Computed values

RPBE//rev-vdW-DF2 gives AlH₂I(a) → AlH₂(a) + I(a) on IrAl(110)-Al/Ir (remark: this method puts whole depositions too far uphill; a bond is so stretched that an adsorbate may be little more than its pieces) a reaction energy (each species adsorbed separately) of 0.27 eV.